Computed values

Sn17Te7S24Cl20 in P1 by hybrid DFT (HSE06) -> theoretical band gap 0.34 eV
BeSnAsP in Cc by strained cells' levels (r2SCAN, without spin-orbit coupling) -> deformation potential constant E1 for electrons 1.7 eV
NaCdAs in Pbca, (010) slab by DFT (r2SCAN) -> surface energy 0.51 J m⁻²
K6Mg3As4S12 in P-43m, (111) slab by DFT (r2SCAN) -> surface energy 0.18 J m⁻²
RaAl12O19 in P63mc by DFT (r2SCAN) -> D_calc 4.68 g/cm³, energy above the convex hull of competing phases 28 meV atom⁻¹, atomization energy per atom 6.36 eV atom⁻¹
Se6O11F2 in C2 by the Bethe-Salpeter equation (on r2SCAN's bands) -> BSE binding energy of the lowest singlet exciton 1.463 eV, energy of the first bright exciton relative to the lowest singlet exciton 0.000 meV, E(first non-dark singlet) − E(S1) 0.000 meV, energy of the lowest singlet exciton relative to the lowest triplet 638.1 meV
BaLa4Si3O13 in P-3 by DFT (r2SCAN) -> bulk modulus K 121 GPa
BiCu2O4 in P2/m by r2SCAN+U -> shear modulus G 28 GPa, E-modulus 71 GPa
Cu2CdGeO4 in Pmn21 by hybrid DFT (HSE06) -> formation energy -1.01 eV atom⁻¹
InPb2Bi in I4/mmm, (111) surface by DFT (r2SCAN) (remark: perhaps lowered by a distortion) -> surface energy 0.29 J m⁻²
Lu2ZnGaGeAsO2 in R3m by DFT (r2SCAN) -> formation energy -1.81 eV atom⁻¹
Ga4Zr3O12 in C2/m by DFT (r2SCAN) -> formation energy -2.80 eV atom⁻¹